Simulation summary

Compound	Space group	Method	Cohesive energy [eV per atom]	experimental value
orthopyroxene MnGeO3	-	r2SCAN meta-GGA	5.01	-
Cs	Fm-3m	r2SCAN+rVV10	0.78	Cs (Im-3m): cohesive energy 76 kJ/mol (enthalpy of atomization)
B2 YMg	Pm-3m	r2SCAN meta-GGA	3.04	-
delta′-LiAl3	Pm-3m	r2SCAN meta-GGA	3.17	-
Tl6SI4	P4/mnc	r2SCAN meta-GGA	2.55	-
Ba2BiFeS5	Pnma	r2SCAN meta-GGA	4.30	-
garnet-type Co3Al2Si3O12	-	r2SCAN meta-GGA	5.97	-
TlPbI3	Cmcm	r2SCAN meta-GGA	2.49	-
Rh	Fm-3m	r2SCAN+rVV10	5.82	cohesive energy 138 kcal/mol (heat of atomization)
Zr2SnC MAX phase	P63/mmc	r2SCAN meta-GGA	6.43	-
A15 Cr3Ga	-	r2SCAN meta-GGA	3.32	-
monazite-type SrCrO4	-	r2SCAN+rVV10	5.44	-